Ge at the coincidence interface of Ru(0001) with O-terminated α-quartz SiO2(0001), most stable site, one solute atom per 0.82 nm², matched at 13:4 surface cells, rotated by 13.9°, SiO2 strained by -0.9% and -0.9%
functional: r²SCAN
remark: an idealized interface, with no sites tried inside the SiO2
shortest Ge-Ru distance from the solute: 2.53 Å
shortest Ge-O distance from the solute: 3.00 Å
net Bader charge of the Ge solute: 0.22 e
V$_{Vor}$(Ge solute): 15.7 Å3